Formula  Case  Theory  Remark  Coating-induced vacuum level shift without band bending [eV]
bare wurtzite ZnO(10-10)  ordered monolayer of the thiol C4H10S (R-SH → RS* + H*, R = butyl, H* on a surface anion), packing density 3.98 molecules/nm², 2 per supercell  r2SCAN+rVV10 on rev-vdW-DF2 geometries  this kind of calculation missed its lab check; such changes were mostly too negative  -0.60